According to HSE06, a neutral copper-on-iridium antisite defect (Cu$_\text{Ir}$) in HfIrCu$_{4}$ in F-43m (24-atom cell, from the pure elements) (remark: doubtful: it includes the strain energy of another functional's geometry) has a defect formation enthalpy ΔH$_{f}$ of 0.70 eV.
At the r²SCAN level, a neutral Ga vacancy (3-fold site) in Sr6Ga5N in R-3c (24-atom cell, from the pure elements) shows a defect formation enthalpy ΔH$_{f}$ of 1.62 eV.
At the PET-MAD-S 1.6 (machine-learned potential) level, a neutral calcium-on-iridium antisite defect (Ca$_\text{Ir}$) in CaNb$_{2}$Ir$_{2}$ in I4/mmm (25-atom cell, from the pure elements) shows a defect formation enthalpy ΔH$_{f}$ of 4.61 eV.
At the PET-MAD-S 1.6 (machine-learned potential) level, a neutral zirconium vacancy (V$_\text{Zr}$) (next to 3 C and 3 N) in Hf$_{2}$Zr$_{3}$C$_{2}$N$_{3}$ in Cm (30-atom cell, from the pure elements) shows a defect formation enthalpy ΔH$_{f}$ of 5.42 eV.